At the harmonic transition-state theory on r2SCAN+rVV10//rev-vdW-DF2 level, the reaction Ru(acac)(CO)* → Ru(acac)* + CO* on Ru(10-11) (acac: acetylacetonate) (remark: the same calculation in rev-vdW-DF2 missed its lab check on barriers) shows a log10(kf/s⁻¹) at 200 °C of 7.1, a log10(kf/s⁻¹) at 300 °C of 8.2 and a log10(kf/s⁻¹) at 400 °C of 8.9. At the harmonic transition-state theory on optB88-vdW//rev-vdW-DF2 level, the H-transfer step from adsorbed MoO(OH) to the Mo(110) surface, MoO(OH)* → MoO2* + H* (remark: the same calculation in rev-vdW-DF2 missed its lab check on barriers) shows a log10(kf/s⁻¹) at 200 °C of 7.4, a log10(kf/s⁻¹) at 300 °C of 8.4, a log10(kf/s⁻¹) at 400 °C of 9.1 and a log10 of the reverse rate constant in s⁻¹ at 300 °C, per site at unit coverages of -0.4.